SnHfO3 [Pm-3m], at 3 GPa / GLLB-SC / hole mass (harmonic mean over directions) 0.461 m_e